{"formula": "wurtzite GaN", "sg": "P63mc", "case": "interstitial Rh, charge +1, spin 1, about C3v symmetry, nucleus: Ga with 4 N at 1.92 to 1.94 Å, 4.12 Å from the atom with the most spin, mean of 3 alike", "xc": "HSE06", "quadrupole coupling eQVzz/h of ⁶⁹Ga [MHz]": 5.15, "field-gradient asymmetry η": 0.10, "net spin on the atom (in its Voronoi cell) [electrons]": 0.020, "net s spin on the atom (in its PAW sphere) [electrons]": 0.008, "net p spin on the atom (in its PAW sphere) [electrons]": 0.015, "net d spin on the atom (in its PAW sphere) [electrons]": 0.001}
{"formula": "theta-Al₂O₃", "case": "vacancy–Ga complex (V_O–Ga_Al), charge -1, spin 1/2, on the Al site with 4 O at a mean 1.77 Å and the O site with 3 Al at a mean 1.79 Å, about C1 symmetry, nucleus: Ga with 3 O at 1.91 to 1.99 Å and 1 Al at 2.42 Å, part of the defect, 3.11 Å from the atom with the most spin", "xc": "PBEsol on HSE06 geometries", "quadrupole coupling eQVzz/h of ⁶⁹Ga [MHz]": -42.8, "net spin on the atom (in its Voronoi cell) [electrons]": 0.164}
{"formula": "monoclinic Ga₂O₃", "case": "Ga-site Mn (Mn_Ga), charge -1, spin 5/2, on the Ga site with 6 O at a mean 2.00 Å, about Cs symmetry, nucleus: Ga with 4 O at 1.80 to 1.87 Å, 3.37 Å from the atom with the most spin, mean of 2 alike", "xc": "r2SCAN on HSE06 geometries", "quadrupole coupling eQVzz/h of ⁶⁹Ga [MHz]": 20.3, "net spin on the atom (in its Voronoi cell) [electrons]": 0.007}